HSE06 run on V_O near the a-ZrO₂/a-SiO₂ interface, a-ZrO₂ side, 0.6 Å from interface 2, local coordination 1 Si + 2 Zr (remark: one site in one model; the glass itself may hold the carrier; includes a wider rearrangement of the stack; not converged with the cell's size; this method missed its lab check) finished: vertical level above valence band of amorphous ZrO2 (charge -1 to 0) = 3.62 eV, relaxation energy after the vertical transition (charge -1 to 0) = 1.13 eV, mass-weighted displacement ΔQ between the charge states (0/-1) = 3.0 amu^½ Å